compound; space group; system; method; change in volume [%]
RhCo3; P-6m2; at 10 GPa; GGA-PBEsol; -3.670
Pb6SnS7; R-3m; external pressure of 1.5 GPa; GGA-PBE; -2.647
SrFe2ZrO6; P4/mmm; external pressure of 8 GPa; GGA-PBEsol; -4.257
Ti2MoN3; P-3m1; external pressure of 1.5 GPa; GGA-PBEsol; -0.456
CoNi4Cu5; P-6m2; external pressure of 20 GPa; GGA-PBEsol; -8.021
HfTiO4; I-4m2; at 10 GPa; GGA-PBE; -5.067
alpha-Al2O3; R-3c; at 9 GPa; GGA-PBEsol; -3.377
Zr2Ni; I4/mcm; external pressure of 3 GPa; GGA-PBEsol; -2.206
ScNbO4; P-4m2; at 12 GPa; GGA-PBEsol; -5.528
yttrium orthotantalate; P-4m2; external pressure of 6 GPa; GGA-PBEsol; -2.918
Sr3Ti2ZrO9; P4/mmm; external pressure of 4 GPa; GGA-PBE; -2.323
TaVS5; I4mm; external pressure of 1.5 GPa; GGA-PBE; -2.828
ordered W0.5Mo0.5Co3; P-6m2; external pressure of 2.5 GPa; GGA-PBEsol; -0.820
VGe2Sb; P3m1; external pressure of 4 GPa; r²SCAN+D3(BJ); -6.970
Ca2ZrTiO6; P4/mmm; external pressure of 3 GPa; GGA-PBE; -1.775
ordered Si1.5Ge0.5C; P3m1; external pressure of 2 GPa; rev-vdW-DF2; -2.506